Simulation summary

| compound | space group | functional | VBM offset between the two spin channels [eV] | absolute difference between majority- and minority-spin CBM energies [eV] |
|---|---|---|---|---|
| orthorhombic BaCu(CO₃)F₂ | No. 57 | r2SCAN | 0.32 | 3.63 |
| rhombohedral NaPu₂Br₆ | No. 146 | r²SCAN+U | 3.22 | 1.89 |
| monoclinic La₂ScCrSe₆ | No. 14 | r2SCAN | 0.03 | 0.77 |
| monoclinic FeF₆ | No. 15 | r²SCAN+U+rVV10 | 0.01 | 1.15 |